{"compound": "CaNi2RhGa4", "space_group": "R-3m, rhombohedral", "method": "r2SCAN meta-GGA", "colour parameter L*": 77, "redness (a*)": 1, "CIELAB b*": 8, "CIE 1976 a,b chroma": 8}
{"compound": "Nb3CoAl3Si2", "space_group": "P-62m, hexagonal", "method": "r2SCAN meta-GGA", "Im ε_inter at ħω = 0.5 eV": 38, "Im ε_inter at ħω = 0.75 eV": 39, "Im ε_inter at ħω = 1 eV": 38, "Im ε_inter at ħω = 1.25 eV": 39, "Im ε_inter at ħω = 1.5 eV": 36, "Im ε_inter at ħω = 2 eV": 29}